Simulation summary

[GGA-PBEsol] MnFe (P4/nmm): calculated band gap = 0.00 eV
[MS2] TlMgSbBr6 (P-31m): calculated band gap = 1.58 eV
[HSE] Ti₂Si₂WC₅ (P3m1, No. 156): calculated band gap = 0.00 eV
[HSE] 6H-zinc sulphide (P6₃mc, No. 186), +3% uniaxial deformation along [112̄0], cell otherwise fixed: calculated band gap = 3.16 eV [expt.: unstrained ZnS (6H, P63mc): band gap 3.84 eV]
[GGA-PBEsol] Ba2TlNbO6 (R-3), +0.8% uniaxial strain along [0001]: calculated band gap = 2.26 eV
[M06-SX] Zr-Ir-Al compound ZrIr₆Al (P4/mmm, No. 123): calculated band gap = 0.00 eV
[LDA] LaCo (P63/mmc): calculated band gap = 0.00 eV
[PBE0] ZnGa₂SSe₃ (P1, No. 1): calculated band gap = 3.31 eV
[r²SCAN] BiNbO₄ (bismuth niobate) (Cmc2₁, No. 36), (001) plane strained biaxially by +1.5%, remaining dimensions unchanged: calculated band gap = 2.68 eV [expt.: unstrained BiNbO4 (phase not stated): band gap 2.6 eV]
[HSE] L10 AuCu, [110] axis strained uniaxially by +0.8%: calculated band gap = 0.00 eV
[r²SCAN] ZnCdMnNbO₆ (P1, No. 1), spins antiparallel between neighbouring (010) planes: calculated band gap = 1.07 eV
[HSE] Ba2GaNbO6 (P4/mmm): calculated band gap = 2.08 eV
[rev-vdW-DF2] As₄Se₃ (tetraarsenic triselenide) (R3̄m, No. 166): calculated band gap = 0.00 eV
[HSE] Pb₃GeS₄ (Pmn2₁, No. 31): calculated band gap = 1.67 eV
[r²SCAN] Li3SbS3 (R-3), +2% biaxial strain in the (0001) plane, other dimensions held: calculated band gap = 2.39 eV
[GGA-PBEsol] Hf-Pt-Sn compound Hf₆PtSn (P3̄, No. 147), (0001) biaxial strain, ε = +3%: calculated band gap = 0.00 eV
[HSE] CaPbTl2Se2Br2 (R3m): calculated band gap = 1.68 eV
[PBE0-1/3] Y2CuAgSe4 (Pm), +2.4% biaxial strain in the (001) plane: calculated band gap = 3.38 eV
[AM05] strontium copper titanium hydride (SrCuTiH₆) (F4̄3m, No. 216): calculated band gap = 0.00 eV
[r²SCAN+rVV10] ScGe₂SbTe₅ (P3m1, No. 156), 3 GPa: calculated band gap = 0.19 eV
[M06-SX] SnSb2O6 (C2/c), -2.4% biaxial strain in the (001) plane: calculated band gap = 0.81 eV
[HSE] rubidium strontium cadmium arsenide (Rb₂SrCdAs₂) (P4̄m2, No. 115): calculated band gap = 1.08 eV
[vdW-DF2] PbPd6Bi (Cmmm), P4/mmm order: calculated band gap = 0.00 eV
[BLYP] cesium rubidium silver arsenide (CsRb₂Ag₃As₂) (R3̄m, No. 166), (0001) biaxial strain, ε = -4.5%: calculated band gap = 1.24 eV
[r²SCAN] Hf3TiC2Te2 (P-3m1): calculated band gap = 0.00 eV
[AM05] Pb₂SiO₄ (lead orthosilicate) (Pnma, No. 62): calculated band gap = 3.18 eV
[HSE] potassium lithium strontium phosphide (K₂Li₂SrP₂) (R3̄m, No. 166), (0001) plane strained biaxially by -3%, remaining dimensions unchanged: calculated band gap = 0.00 eV
[GGA-PBEsol] La-Ni-Rh-Sn compound LaNiRhSn₂ (P4/nmm, No. 129), (001) biaxial strain, ε = -4.5%: calculated band gap = 0.00 eV
[HSE] Ga₅N₃O₃ (Pmm2, No. 25), fixed Al₅N₃O₃ cell: calculated band gap = 3.54 eV
[HSE] epsilon-dititanium nitride (P4₂/mnm, No. 136), (100) biaxial strain, ε = +2.4%: calculated band gap = 0.00 eV
[HSE12s] Cu-Fe compound Cu₅Fe (Cmmm, No. 65): calculated band gap = 0.00 eV
[HSE] strontium zirconium oxide (Sr₄Zr₃O₁₀) (I4/mmm, No. 139): calculated band gap = 4.81 eV